Simulation summary

Task: estimate the r2SCAN+rVV10 result for the reaction O-H* + HfCp(OMe)3 → O-Hf(OMe)3* + CpH (HfCp(OMe)3 = (cyclopentadienyl)trimethoxohafnium) on methylated amorphous SiO2 as a model for SiOCH, with 2.8 Si–CH3 nm⁻² and 1.4 OH nm⁻² (A = 1.45 nm² per cell) (remark: not checked against measurements; one patch of a glass that a learned potential made; the slab may have a lower form).
Answer: reaction energy (from the separated reactants to the adsorbed products) -0.67 eV, reaction energy (from the separated reactants to the separated products) -0.30 eV, reaction energy (from the separated reactants to the separated products, with the surface annealed) -0.60 eV and desorption energy of the gaseous product 0.37 eV

Task: estimate the rev-vdW-DF2//r2SCAN+rVV10 result for the reaction Mo(C6H6)2 → Mo(C6H6)* + C6H6* at a full inhibitor layer of butanethiol (bound by BuSH → C4H9* + S* + ½ H2; 2.7 per nm²) on W (110), bare (A = 1.48 nm² per cell) (remark: not checked against measurements; a spectator ligand has slipped on or left its metal; a structure isn't fully relaxed; the inhibitors move aside, over an unknown barrier).
Answer: reaction energy (from the separated reactants to the adsorbed products) -0.97 eV

Q: What does optB88-vdW//rev-vdW-DF2 give for the reaction CpH* → (Cp)* + H* on Si-terminated ZrSi2(021) (axes c < a < b) (remark: not checked against measurements)?
A: The reaction energy (each species adsorbed separately) is -0.07 eV.

Q: What does optB88-vdW//rev-vdW-DF2 give for the reaction Ru(Me-amd)(CO)* → Ru(Me-amd)* + CO* on Al-terminated RuAl(100) (Me-amd: N,N'-dimethylacetamidinate) (remark: this method puts whole depositions too far uphill)?
A: The reaction energy (each species adsorbed separately) is 2.26 eV.

Task: estimate the rev-vdW-DF2 result for the reaction Rh(EtCp)* + O* → Rh* + cyclo[C(CH2CH3)(O)CHCHCHCH]* on Rh(211) (remark: this method puts whole depositions too far uphill).
Answer: reaction energy (each species adsorbed separately) 1.08 eV

Q: What does r2SCAN+rVV10//rev-vdW-DF2 give for the surface reaction CH2C(ads) → CH2(ads) + C(ads) on aluminum-terminated γ-TiAl(110) (remark: not checked against measurements; the slab's lower magnetic state isn't used)?
A: The reaction energy (each species adsorbed separately) is -0.41 eV.

Task: estimate the optB88-vdW//rev-vdW-DF2 result for CH3OH* → CH2OH* + H* on Mo(110) (remark: not checked against measurements).
Answer: reaction energy (each species adsorbed separately) -0.47 eV

Q: What does rev-vdW-DF2//r2SCAN+rVV10 give for the reaction SiH4(g) → SiH3* + H* (dissociative adsorption; SiH3 goes to the Ge atom and H to the Si atom) at neighbouring atoms of two dimers in one row (bare Si and bare Ge) on clean Si(001) 2×1 (A = 2.36 nm² per surface cell) (remark: not checked against measurements; a state with two lone dangling bonds may have a lower, spin-polarized form)?
A: The reaction energy (from the separated reactants to the product) is -1.35 eV.